silicon vacancy (V_Si) near the interface of SiO₂ with (001)-oriented Si₀.₇₅Ge₀.₂₅ coherently strained to silicon, Si₀.₇₅Ge₀.₂₅ side of interface 2, d = 3.3 Å, NN = 1 Ge + 3 Si
functional: TASK
remark: one site in one model; one charge is only metastable; the defect moves or rebonds away from this site; a nearby site is lower; a lower state of another sort isn't counted; not converged with the cell's size; the same calculation in HSE06 missed its lab check
trap energy ET − EV for the +2/+1 transition, with respect to the Si₀.₇₅Ge₀.₂₅ valence band: -0.11 eV
trap energy ET − EV for the +2/0 transition, with respect to the Si₀.₇₅Ge₀.₂₅ valence band: -0.25 eV